Calculated properties

formula, system, theory, remark, result
hydrolysis of the Si–N bond in the SiBN cluster model SiF3-NHBH2 by H2O in aqueous solution, "3 additional explicit water molecules, pure water, associative mechanism", PBE0-D3(BJ)/SMD//B3LYP-D4, "this method missed its lab check; in ωB97M-V/SMD it lies below a neighboring minimum, so is no barrier from that side", ΔG(separated reactants → Si-N cleavage TS3) at 25 °C 16.3 kJ/mol
aqueous cleavage of the Si-O bond of Si(OH)3-OSi(CH3)3 (a cluster model of a silylated oxide or low-k film) by water (helped by H3PO4), "microsolvated by 3 extra waters, 1 mol/L etchant, associative route", LC-ωPBE-D3(BJ)/SMD//B3LYP-D4, "this method missed its lab check; in ωB97M-V/SMD it lies below a neighboring minimum, so is no barrier from that side", ΔG(separated reactants → Si-O cleavage TS3) at 25 °C 83.6 kJ/mol
"inter-triangle Si-O bond of SiF-O at a corner of prism Si6O9 (other corners H, modelling SiO2), cleaved by H3PO4 in water", "microsolvated by 3 extra waters, 1 mol/L etchant, associative route", ωB97M-V/SMD//B3LYP-D4, "this method missed its lab check; in ωB97M-V/SMD it lies below a neighboring minimum, so is no barrier from that side", "G_rel of the 3rd TS (H transfer, T = 25 °C, zero at separated reactants) 63.3 kJ/mol"
the aqueous cleavage of the Si-N bond of Si(NH2)2(OH)-NHSiH3 (a cluster model of silicon nitride) by OH⁻, "4 further explicit waters, etchant at 1 mol/L, associative path", r2SCAN-D4/SMD//B3LYP-D4, "this method missed its lab check; in ωB97M-V/SMD it lies below a neighboring minimum, so is no barrier from that side", "G_rel of the 3rd TS (H transfer, T = 25 °C, zero at separated reactants) 27.6 kJ/mol; G_rel of the 4th TS (H transfer, 25 °C, zero at separated reactants) 24.7 kJ/mol; ΔG(TS5) vs. separated reactants (H transfer, 25 °C) 13.2 kJ/mol"
cleavage of the Si–O bond by HF in water for the SiF3-OSiH3 cluster model of SiO2, "microsolvated by 4 extra waters, 1 mol/L etchant, associative route", PBE0-D3(BJ)/SMD//B3LYP-D4, "this method missed its lab check; in ωB97M-V/SMD it lies below a neighboring minimum, so is no barrier from that side", "G_rel of the 3rd TS (H transfer, T = 25 °C, zero at separated reactants) 10.2 kJ/mol"
aqueous cleavage of the Si-P bond of SiH2(OH)-PH2 (a cluster model of phosphorus-doped silicon) by water (helped by H3PO4), "microsolvated by 3 extra waters, 1 mol/L etchant, associative route", ωB97M-V/SMD//B3LYP-D4, "this method missed its lab check; in ωB97M-V/SMD it lies below a neighboring minimum, so is no barrier from that side", "ΔG of TS3 vs. separated reactants (Si-P bond breaking, 4 H transfers, 25 °C) 31.5 kJ/mol"